DFT results

When N on the O site next to Ge on the Y site in bixbyite yttrium oxide (charge -1, spin 1/2, on the Y site with 6 O at a mean 2.28 Å, about C1 symmetry, nucleus: O with 3 Y at 2.15 to 2.21 Å, 2.84 Å from the atom with the most spin) is calculated with r2SCAN on HSE06 geometries (remark: this charge is never the stable one; in a test radical the isotropic part was over 25% off the all-electron value), the isotropic hyperfine parameter a for ¹⁷O is -11.6 MHz and the electron–nuclear dipolar coupling constant T for ¹⁷O (A∥ = A$_{iso}$ + 2T) is -2.46 MHz.
We ran DD-PBE0 on HSE06 geometries on Fe on the La site in A-type lanthanum oxide (charge +3, spin 2, about C1 symmetry, nucleus: O with 1 Fe at 1.70 Å and 3 La at 2.65 to 2.94 Å, 1.7 Å from the atom with the most spin) (remark: this charge is never the stable one; a lower, rearranged state exists) and found that its isotropic hyperfine parameter a for ¹⁷O is -9.15 MHz, its electron–nuclear dipolar coupling constant T for ¹⁷O (A∥ = A$_{iso}$ + 2T) is 9.32 MHz, its e²qQ/h for ¹⁷O is -6.70 MHz and its N↑ − N↓ in the atom's Voronoi cell is 0.141 electrons.